Calculated properties

According to PBEsol, MgZn3O4 (Pm) (+1.5% biaxial strain in the (010) plane, other dimensions held) has a hole eff. mass (directional harmonic avg.) of 0.600 m0, an elastic strain energy of 4.672 meV atom⁻¹ and an average in-plane normal stress (+ tensile, − compressive) of 4.426 GPa.